Calculated properties

| compound | symmetry | case | theory | remark | m_e* [m_0] | experiment |
|---|---|---|---|---|---|---|
| Sn₂SeS₃ | C2 | - | DFT-PBEsol | - | 0.26 | - |
| Ge₂TeS₃ | C2 | - | optB88-vdW | - | 0.88 | - |
| InGaAl₂O₆ | Cm | 1/1 SL | optB86b-vdW | - | 0.31 | - |
| CdMg₃Se₂S₂ | Pm | 2/2 SL | TPSS | - | 0.21 | - |
| MgZnO₂ | P3m1 | 3/3 SL | DFT-PBE | - | 0.27 | - |
| Al₂B₂N₂AsP | P3m1 | 3/3 SL | DFT-PBEsol | doubtful: the gap is so narrow that the bands may be inverted | 0.28 | - |
| AlAs | - | - | PBE+D3(BJ) | - | 0.32 | electron mass = 0.71 m_e (density-of-states, X minimum) |
| AlSb | - | - | PBE+D3(BJ) | - | 0.31 | electron mass = 0.3 m_e (mean value) |
| WMoSe₂S₂ | P6̄m2 | 4/4 SL | PBE+D3(BJ) | - | 0.60 | - |
| Zr₂GeSiO₈ | Pm | - | DFT (r2SCAN) | - | 0.56 | - |
| Sc₄AlInN₆ | Pmmn | 2/2 SL | DFT (LDA) | - | 0.37 | - |
| Al2AsP | P3m1 | 3 + 3 superlattice | DFT (r2SCAN) | - | 0.38 | - |